Computed values

r2SCAN+U predicts that ferric titanate [Cmcm] has a Fe 3d electron count per atom (filled states) of 5.6, a VBM-referenced center of mass of the occupied Fe 3d partial DOS of -5.59 eV, a Ti 3d electron count per atom (filled states) of 1.9, a VBM-referenced center of mass of the occupied Ti 3d partial DOS of -3.53 eV, an O 2p electron count per atom (filled states) of 5.1 and a VBM-referenced center of mass of the occupied O 2p partial DOS of -2.86 eV.

r2SCAN+rVV10 predicts that C12H18IN [P2_1] has an I 5p electron count per atom (filled states) of 5.7 and a VBM-referenced center of mass of the occupied I 5p partial DOS of -0.12 eV.

r2SCAN+rVV10 predicts that molybdenum difluoride dioxide [Cmcm] has a Mo 4d electron count per atom (filled states) of 3.2, a VBM-referenced center of mass of the occupied Mo 4d partial DOS of -4.31 eV, an O 2p electron count per atom (filled states) of 4.6, a VBM-referenced center of mass of the occupied O 2p partial DOS of -2.38 eV, a F 2p electron count per atom (filled states) of 5.4 and a VBM-referenced center of mass of the occupied F 2p partial DOS of -3.00 eV.

r2SCAN+rVV10 gives C13H17N3O4 [P-1] a C 2p electron count per atom (filled states) of 2.6, a VBM-referenced center of mass of the occupied C 2p partial DOS of -5.82 eV, a H 1s electron count per atom (filled states) of 0.6, a VBM-referenced center of mass of the occupied H 1s partial DOS of -5.82 eV, an O 2p electron count per atom (filled states) of 4.7 and a VBM-referenced center of mass of the occupied O 2p partial DOS of -3.56 eV.